Computed values

Q: What does DFT (r2SCAN) give for LaNi3Pt2 (space group Cmmm)?
A: The magnetic moment is 0.27 Bohr magnetons per atom.

Q: What does r²SCAN + SOC give for rhombohedral La2Co7 (space group R-3m)?
A: The magnetocrystalline anisotropy constant is 0.67 MJ/m³, the magnetocrystalline anisotropy (MCA) is 0.083 meV per magnetic atom, the μ₀H_K is 2.1 T, the dimensionless magnetic hardness (κ) is 1.12, the theoretical maximum energy product is 132 kJ/m³ and the spin magnetisation is 0.82 T.
Experimentally, La2Co7 (P63/mmc) has a saturation moment per atom of 0.733 μB.

Task: estimate the DFT (r2SCAN) result for tetragonal Ni6SnAs (space group P4/mmm).
Answer: 450 nm reflectance 51 %, 550 nm reflectance 62 %, 633 nm reflectance 68 % and 650 nm reflectance 69 %

Q: What does r²SCAN+U give for tetragonal potassium manganese trifluoride (space group I4/mcm)?
A: The mean Mn spin moment together with the spin it induces in its surroundings is 5 Bohr magnetons.

Q: What does DFT (r2SCAN) give for trigonal Sr2MgNiSn6 (space group P-3m1)?
A: The ωp is 3.76 eV, the rms electron group velocity at EF is 5.22 ×10⁵ m/s, the bulk resistivity × electron mean free path is 19.9 ×10⁻¹⁶ Ω m², the minimum plasma frequency is 3.00 eV, the maximum plasma energy ħω_p is 4.09 eV and the product of resistivity and electron mean free path along the most favourable axis is 16.8 ×10⁻¹⁶ Ω m².

Q: What does GW (G₀W₀@r²SCAN) give for monoclinic Cu3PSe3S (space group Cm)?
A: The Z_VBM is 0.69 and the Z(CBM) is 0.73.

Task: estimate the r²SCAN+U+rVV10 result for Na2InVCl6 (space group P1).
Answer: effective hole mass along a direction tilted 10° from the normal to the b–c plane 1.9 mₑ, hole eff. mass (16° from [01−1]) 2.6 mₑ and hole effective mass at 15° from the b axis 6.2 mₑ

Q: What does DFT (r2SCAN) give for TmFe2Si2 (space group I4/mmm)?
A: The Fe local moment (4f moments not included) is 2.56 Bohr magnetons and the Si local moment (4f moments not included) is -0.06 Bohr magnetons.

Task: estimate the DFT (r2SCAN) result for tetragonal KIrCl2F4 (space group P42/mcm).
Answer: volume 20.7 A^3/atom

Task: estimate the r²SCAN shifted to the HSE06 gap + SOC result for KTl2BiCl6 (space group R3).
Answer: refractive index in the long-wavelength limit 1.95, electronic dielectric constant 3.79, refractive index n (λ = 589 nm) 2.02, long-wavelength refractive-index anisotropy 0.034, Δn at 589 nm 0.038 and reciprocal dispersive power 16

Q: What does DFT (r2SCAN) give for rhombohedral Ca2AuN (space group R-3m)?
A: The average Ca Bader charge is 1.41 e, the average Au Bader charge is -0.85 e and the average N Bader charge is -1.97 e.

Task: estimate the DFT (r2SCAN) result for cubic Sr6Ag16N (space group Im-3m).
Answer: 450 nm reflectance 62 %, 550 nm reflectance 65 %, 633 nm reflectance 69 % and 650 nm reflectance 69 %

Task: estimate the DFT (r2SCAN) result for Mg2Ni3Si (space group P63/mmc).
Answer: volume 12.9 A^3/atom

Q: What does DFT (r2SCAN) give for monoclinic Sc4Ag3Ga2 (space group C2/m)?
A: The shortest Ag–Ga bond length is 2.78 Å, the shortest Sc–Ag bond length is 2.88 Å and the shortest Sc–Ga bond length is 2.89 Å.

Task: estimate the r²SCAN+rVV10 result for trigonal TlLaSnCl6 (space group P-31c).
Answer: 6s orbital population per Tl atom (occupied states) 2.0, centroid of the occupied Tl 6s PDOS (E_VBM = 0) -3.44 eV, 6p orbital population per Tl atom (occupied states) 0.7, 5d orbital population per La atom (occupied states) 1.5, 4f orbital population per La atom (occupied states) 0.2 and centroid of the occupied La 4f PDOS (E_VBM = 0) -2.12 eV

Q: What does DFT (r2SCAN) give for orthorhombic CuScZrS4 (space group Imma)?
A: The average Cu Bader charge is 0.63 e, the average Sc Bader charge is 1.85 e, the average Zr Bader charge is 2.18 e and the average S Bader charge is -1.17 e.

Task: estimate the hybrid DFT (HSE06) result for monoclinic FeAuO3 (space group C2/m).
Answer: highest Fe on-site moment magnitude within atom-centered spheres 3.88 Bohr magnetons and highest O on-site moment magnitude within atom-centered spheres 0.11 Bohr magnetons

Q: What does DFT (r2SCAN) give for orthorhombic Pt2Sb (space group Cmc21)?
A: The shear modulus of elasticity is 49.0 GPa, the elastic modulus (E) is 134 GPa, the transverse contraction ratio is 0.37, the ρ is 15.4 g/cm3, the bulk modulus of elasticity is 168 GPa and the universal anisotropy index A^U is 1.7.

Q: What does DFT (r2SCAN) give for rhombohedral Ni3Sn4 (space group R-3m)?
A: The unscreened free-electron (Drude) plasma energy is 6.18 eV, the smallest principal value of unscreened ħω_p is 4.55 eV, the lowest bulk plasmon energy is 15.18 eV, the percentage of solar radiation absorbed by an opaque slab is 38 %, the daylight transmission at 10 nm thickness is 20 % and the spectral extent of optical hyperbolicity is 0.00 eV.

Task: estimate the DFT (r2SCAN) result for RaGaH5 (space group P21).
Answer: volume 14.9 A^3/atom

Task: estimate the DFT (r2SCAN) result for tetragonal PrNi2Sb2 (space group I4/mmm).
Answer: ρ 8.23 g/cm3

Q: What does DFT (r2SCAN) give for tetragonal RbKIn2Pb2 (space group P4mm)?
A: The average Rb Bader charge is 0.70 e, the average K Bader charge is 0.74 e, the average In Bader charge is -0.02 e and the average Pb Bader charge is -0.70 e.

Task: estimate the r²SCAN+rVV10 result for hexagonal Y10Bi3Sb3 (space group P-62m).
Answer: resistivity × MFP, worst axis 40.8 ×10⁻¹⁶ Ω m² and degree of spin polarization of the current 33 %

Q: What does r²SCAN shifted to the HSE06 gap give for trigonal TlBaScF6 (space group P312)?
A: The E_onset (direct absorption, α = 1/μm) is 5.74 eV, the calculated energy difference ΔE (absorption onset minus band gap) is 0.15 eV, the E_onset (direct absorption, α = 10/μm) is 5.85 eV, the α_direct at λ = 589 nm is 0.00 per μm and the ideal solar cell efficiency for a 0.5 μm thick absorber with direct absorption only is 0.0 %.

Q: What does DFT (r2SCAN) give for G-phase Mn6Ni16Si7?
A: The calculated electronic band gap is 0.00 eV.

Task: estimate the r²SCAN+rVV10 result for monoclinic sodium yttrium bromide (Na3YBr6) (space group P21/c).
Answer: electron effective mass along a direction 16° from [10−1] 3.5 mₑ, electron effective mass along a direction 21° from [101] 8.0 mₑ and electron effective mass along b 11 mₑ

Task: estimate the r²SCAN+rVV10 result for cubic Pa3Sb4 (space group I-43d).
Answer: band center ε_5p − EF of occupied Sb states -2.85 eV

Task: estimate the DFT (r2SCAN) result for tetragonal La4Mg5 (space group I4/mmm).
Answer: nearest-neighbour Mg–Mg distance 3.15 Å and shortest La–Mg bond length 3.31 Å

Task: estimate the DFT (r2SCAN) result for hexagonal Zr2Ga (space group P63/mmc).
Answer: mean imaginary part of the interband dielectric function from 800 to 2500 nm 23

Q: What does DFT (r2SCAN) give for tetragonal Sc5BeAl4 (space group P4/mmm)?
A: The average Sc Bader charge is 1.29 e, the average Be Bader charge is -1.24 e and the average Al Bader charge is -1.31 e.

Q: What does DFT (r2SCAN) give for hexagonal sodium nitride (Na3N) (space group P6/mmm)?
A: The wavelength of the reflectance dip is 530 nm and the dip reflectance is 22 %.

Q: What does r²SCAN shifted to the HSE06 gap give for tetragonal Na3WH8 (space group I-42m)?
A: The index of refraction at 589 nm for light polarized perpendicular to the c-axis is 1.94 and the refractive index for 589 nm light polarised parallel to the c-axis is 1.85.